DFT results

gas-phase reaction BH2(NiPr2) → BH + HNiPr2
functional: ωB97M(2)//PBE0-D3(BJ)
remark: not checked against measurements; the saddle lies below the separated products; the program warned about an electronic state
enthalpy of activation, ΔH‡, at T = 298 K for one step: 440.8 kJ/mol

a-HfO2 on monolayer MoS2, O atom (bonded to 5 Hf at 2.10 to 2.71 Å; 4.4 Å from the defect's centre; 4.7 Å into the amorphous HfO2 from the interface) at an O vacancy (charge +2; 2.1 Å into the amorphous HfO2 from the interface) in a stack
functional: PBEsol ΔSCF on HSE06+D3(BJ) geometries
remark: atoms' shifts narrowly missed their lab check; one small model of the interface
ΔBE(O 1s) vs. the interior mean of defect-free amorphous HfO2: 0.12 eV
initial-state contribution to the O 1s core-level shift relative to the mean line position inside defect-free amorphous HfO2: 0.32 eV
core-hole relaxation contribution to the O 1s chemical shift vs. the defect-free a-HfO2 interior average: -0.20 eV

BCl3 on the fully Si–Cl terminated Si(111) surface, not dissociated, surface concentration 0.87E14 cm-2
functional: r2SCAN+rVV10
remark: not checked against measurements
adsorption energy, defined as E(adsorbate/surface) − E(surface) − E(free adsorbate): -0.28 eV

OH-terminated amorphous SiO2 (4.1 OH nm⁻²), inhibitor layer of 1-hexene (bound by BuCHCH2 + H* → C6H13*), 1.45 nm² supercell
functional: HSE06-D3(BJ)//r2SCAN+rVV10
remark: r2SCAN+rVV10 missed its lab check on layers' densities and losses; one patch of a glass that a learned potential made; the slab has a lower form; this layer may not form
reaction energy per added molecule from 0 to 0.7 per nm²: -1.37 eV
reaction energy per added molecule from 0.7 to 1.4 per nm²: -1.16 eV
reaction energy per added molecule from 1.4 to 2.1 per nm²: -1.17 eV
reaction energy per added molecule from 2.1 to 2.8 per nm²: -1.03 eV
reaction energy per added molecule from 2.8 to 3.4 per nm²: -0.84 eV
reaction energy per added molecule from 3.4 to 4.1 per nm²: 0.01 eV